Compound	Space group	Case	Theory	Remark	Result
Ta3NbN4	P3m1	-	GGA-PBE	-	density of states N(E) averaged over approximately EF ± 0.2 eV 0.220 states/eV per atom
trigonal C1 N3 Nb4	P3m1	-	GGA-PBE	-	density of states N(E) averaged over approximately EF ± 0.2 eV 0.420 states/eV per atom
tetragonal Ba1 Nb2 O6 Sn1	P4/mmm	-2% (001) biaxial strain	GGA-PBEsol	-	density of states N(E) averaged over approximately EF ± 0.2 eV 0.303 states/eV per atom; half-trace of the in-plane stress tensor (compression negative) -9.008 GPa
cubic LaS (lanthanum monosulfide)	Fm-3m	lattice fixed to that of LuS	WC	-	density of states N(E) averaged over approximately EF ± 0.2 eV 0.421 states/eV per atom; average band velocity magnitude at EF 8.772 10⁵ m/s
TiMo3N2	Imm2	-	LAK	-	density of states N(E) averaged over approximately EF ± 0.2 eV 0.340 states/eV per atom
trigonal C1 Hf2 Mo1 N2	P3m1	-0.5% (0001) biaxial strain	GGA-PBE	-	density of states N(E) averaged over approximately EF ± 0.2 eV 0.328 states/eV per atom; energy difference ΔE with respect to the unstrained lattice 0.771 meV per atom; half-trace of the in-plane stress tensor (compression negative) -2.240 GPa
cubic Al1 B1 Fe3	Pm-3m	-	GGA-PBEsol	-	density of states N(E) averaged over approximately EF ± 0.2 eV 0.712 states/eV per atom; spin polarization ratio near the Fermi energy -71.01 %; G_VRH 107.5 GPa; Young's modulus E in the Hill approximation 274.9 GPa; elastic stiffness coefficient c11 449.1 GPa; elastic stiffness coefficient c12 86.59 GPa
monoclinic Ge1 Mo1 Si5 W2	Cm	-	DFT-LDA	-	density of states N(E) averaged over approximately EF ± 0.2 eV 0.099 states/eV per atom
orthorhombic CoB (cobalt monoboride)	Pnma	+0.8% (001) biaxial strain	DFT-LDA	doubtful	density of states N(E) averaged over approximately EF ± 0.2 eV 0.175 states/eV per atom
Pt3Se4Te2	C2/m	at 1.5 GPa	r2SCAN+rVV10	doubtful	density of states N(E) averaged over approximately EF ± 0.2 eV 0.271 states/eV per atom
cubic Ag1 I6 K2 Tl1	Fm-3m	pressure: 2 GPa	r²SCAN	-	density of states N(E) averaged over approximately EF ± 0.2 eV 0.225 states/eV per atom
FeCoB	Ima2	-1.5% biaxial strain in the (001) plane	GGA-PBEsol	doubtful	density of states N(E) averaged over approximately EF ± 0.2 eV 0.754 states/eV per atom